crystal	space group	case	method	remark	result
amorphous organosilica (SiCOH) with a quarter of its siloxane linkages replaced by Si-CH2-Si (represented by Si32C16O48H32)	-	reaction Si-O + HBr → Si-Br + H-O of one molecule with one Si-O bond, a single 1.62 Å bond, picked for its low product energy, between the attacked Si (bound to 4 O) and the leaving O (bound to 2 Si, bond angle 131°)	PBE0-D3(BJ) on r2SCAN+rVV10 geometries	not checked against measurements; the glass is a bond-switching model	energy of the molecule beside the bond before it reacts (relative to the free gas and the empty glass) -0.50 eV
isolated Y⁰–La⁰ atom pair	-	pair energy minus the sum of the isolated-atom energies, lowest state found	scalar-relativistic CCSD(T)	not checked against measurements	interaction energy (0.9 Å apart) 406.9 eV; interaction energy (1 Å apart) 272.5 eV; interaction energy (1.1 Å apart) 185.4 eV; interaction energy (1.2 Å apart) 126.1 eV; interaction energy (1.3 Å apart) 86.68 eV; interaction energy (1.4 Å apart) 58.96 eV
IGZO (InGaZnO4)	P2/m	silicon–vacancy defect pair (Si_Ga–V_In), Ga and Zn ordered in rows, charge -1, spin 1/2, on the In site with 6 O at a mean 2.19 Å, about C1 symmetry, nucleus: Zn with 5 O at 1.96 to 2.18 Å, 2.02 Å from the atom with the most spin	HSE	the isotropic part lacks core polarization	isotropic ⁶⁷Zn hyperfine coupling a -19.9 MHz; axial ⁶⁷Zn hyperfine coupling b (A∥ = a + 2b) 2.01 MHz
gas-phase dissociative ionization e⁻ + AlMeCl → AlCl⁺ + CH3 + 2 e⁻	-	-	PBE0-D3(BJ)//ωB97X-D3(BJ)	not checked against measurements	thermochemical threshold energy at 0 K 10.70 eV